First-principles data

1. bare α-Al2O3(0001), reaction GaEt3 → GaEt2* + Et* (dissociative adsorption), simulation box cross-sectional area: 1.37 nm2: r²SCAN+rVV10 (remark: charges from the smooth valence density) total Bader charge of the atoms that came from the gas (with the products adsorbed) -0.11 e